InGaZnO4 (R3m) with W on 11.1% of the In sites (1.4×10²¹ cm⁻³) (crystal with Ga and Zn in separate layers, periodic array of neutral dopants, at the undoped r2SCAN lattice, site symmetry m, no spin-orbit coupling) was studied in HSE06 on r²SCAN geometries (remark: not checked against measurements; dopant states pin the Fermi level, so the carrier count is an estimate), where its Ω_cell × rms electron–dopant matrix element M_kk′ for k and k′ 0.73 Å⁻¹ apart at 1.51 eV from the band edge equals 56 eV Å³.
Lu-substituted InGaZnO₄ (R3m, 25% of the Ga sublattice, 3.1×10²¹ cm⁻³) (crystal with Ga and Zn in separate layers, periodic array of neutral dopants, at the undoped r2SCAN lattice, no spin-orbit coupling) was studied in HSE06 on r²SCAN geometries (remark: not checked against measurements), where its Ω_cell × rms electron–dopant matrix element M_kk′ for k and k′ 1.12 Å⁻¹ apart at 2.69 eV from the band edge equals 67 eV Å³.
Si3Ge (P-4m2) with Sb on 0.694% of the Si sites (2.5×10²⁰ cm⁻³) (ordered alloy, periodic array of neutral dopants, site beside 2 Si and 2 Ge, at the undoped r2SCAN lattice, site symmetry mm2, no spin-orbit coupling) was studied in LAK on r²SCAN geometries (remark: not checked against measurements; another form is close in energy, and other methods may prefer it), where its Ω_cell × rms electron–dopant matrix element M_kk′ for k and k′ 0.38 Å⁻¹ apart at 0.18 eV from the band edge equals 7 eV Å³.
Within TASK on r²SCAN geometries, InAs (F-43m) with Se on 6.25% of the As sites (1.1×10²¹ cm⁻³) (periodic array of neutral dopants, at the undoped r2SCAN+rVV10 lattice, no spin-orbit coupling) (remark: not checked against measurements) is found to have an Ω_cell × rms electron–dopant matrix element M_kk′ for k and k′ 1.03 Å⁻¹ apart at 1.19 eV from the band edge of 37 eV Å³.
Within HSE06 on r²SCAN geometries, C2/m β-Ga₂O₃ with 4.17% La-for-Ga substitution (1.6×10²¹ dopants per cm³) (periodic array of neutral dopants, site beside 6 O, at the undoped r2SCAN lattice, site symmetry m, no spin-orbit coupling) (remark: not checked against measurements) is found to have an Ω_cell × rms electron–dopant matrix element M_kk′ for k and k′ 0.67 Å⁻¹ apart at 1.21 eV from the band edge of 43 eV Å³.
Within DFT (r2SCAN), InAs (F-43m) at 6.25% Bi occupancy of the As site (1.1×10²¹ Bi atoms per cm³) (periodic array of neutral dopants, at the undoped r2SCAN+rVV10 lattice, no spin-orbit coupling) (remark: not checked against measurements) is found to have an Ω_cell × rms electron–dopant matrix element M_kk′ for k and k′ 1.03 Å⁻¹ apart at 1.19 eV from the band edge of 27 eV Å³.
substitutional Ge_(1−x)P_x (Fd-3m, x = 3.12%, [P] = 1.4×10²¹ cm⁻³) (periodic array of neutral dopants, at the undoped r2SCAN lattice, no spin-orbit coupling, conduction band edge taken at L) was studied in HSE06 on r²SCAN geometries (remark: not checked against measurements), where its Ω_cell × rms electron–dopant matrix element M_kk′ for k and k′ 1.11 Å⁻¹ apart at 0.03 eV from the band edge equals 51 eV Å³.
heavily doped Ge (Fd-3m) with Sn substituting for 1.56% of the host atoms (6.8×10²⁰ cm⁻³) (periodic array of neutral dopants, at the undoped r2SCAN lattice, no spin-orbit coupling, conduction band edge taken at L) was studied in TASK on r²SCAN geometries (remark: not checked against measurements), where its Ω_cell × rms electron–dopant matrix element M_kk′ for k and k′ 0.96 Å⁻¹ apart at 0.02 eV from the band edge equals 63 eV Å³.